First-principles data

aqueous cleavage of the B-O bond of [B(OH)3-OSiH3]⁻ (a cluster model of borosilicate glass) by H3PO4, microsolvated by 3 additional H2O, c(etchant) = 1 mol/L, dissociative path; ωB97M-V/SMD//B3LYP-D4 (remark: this method missed its lab check); gas-phase electronic contribution to the activation free energy at 25 °C: 30.1 kJ/mol; continuum solvation contribution to ΔG‡ at 25 °C: 4.0 kJ/mol; zero-point vibrational energy (ZPVE) contribution to the Gibbs energy of activation at 25 °C: -3.5 kJ/mol; ΔH‡_thermal (25 °C, excl. ZPE): -2.0 kJ/mol; entropic barrier −TΔS‡ at 25 °C: 7.2 kJ/mol
interstitial O2 molecule in a-InGaZnO of composition In:Ga:Zn = 1:1:4, at a void-edge site hosting molecular O2 (S = 1) at q = 0, one O coordinated to Zn at 2.30 Å and the other to no metal; HSE06 (relaxed in HSE06) (remark: a learned potential made the glass; not checked against measurements, and a related check on crystals missed; one site in one model; includes a lasting rearrangement of the glass); effective correlation energy U_eff: 0.26 eV
H adsorbed on clean Al(111), coverage 29.0 nm⁻², 0.83 nm² slab cell; r2SCAN+rVV10 (remark: a rebuilt layer, which a real surface needn't reach); mean d(Al–Al) of intact back bonds, pre-modification, surface Al receiving 1 added H: 2.830 Å; mean bond distance from surface Al carrying 1 added H to its back-bonded Al neighbors, intact bonds, after modification: 2.854 Å
single F-for-O substitution in an amorphous oxide with cation composition In:Ga:Zn = 4:1:1, averaged over sites, EF = CBM, ½F2 and ½O2 references; HSE06 (relaxed in HSE06) (remark: a learned potential made the glass; not checked against measurements; some sites trap no further electrons); defect formation energy, q = +1: -1.28 eV